Computed values

monoclinic Cd1 Ga1 In1 Se2 Te2 (space group C2), at a pressure of 4 GPa / DFT-PBEsol / lowest optical phonon at the zone centre (negative if imaginary): 47.10 cm⁻¹
monoclinic O4 Sc1 Ta1 (space group C2/m) / DFT-PBEsol / lowest optical phonon at the zone centre (negative if imaginary): 69.52 cm⁻¹ / mean electronic relative permittivity: 4.399 / long-wavelength refractive index (mean over directions): 2.097